Calculated properties

Crystal, Symmetry, Method, r2SCAN Reuss-averaged bulk modulus at 300 K [GPa]
YCoC, "Pmmm, orthorhombic", "r2SCAN, Reuss's bound at 300 K", 128.2
zinc-blende GeSi, F-43m, "r2SCAN, Reuss's bound at 300 K", 82.3
ScSbO4, "P21/c, monoclinic", "r2SCAN, Reuss's bound at 300 K", 186.6
Si2ON2, Cmc21, "r2SCAN, Reuss's bound at 300 K", 140.5
Zn2Sn3O8, "C2/m, monoclinic", "r2SCAN, Reuss's bound at 300 K", 123.2
Li2Ni5TiO8, Immm, "r2SCAN, Reuss's bound at 300 K", 163.7
triclinic Mg2B2O5, -, "r2SCAN, Reuss's bound at 300 K", 114.1
La2O2(O2), "C2/m, monoclinic", "r2SCAN, Reuss's bound at 300 K", 121.8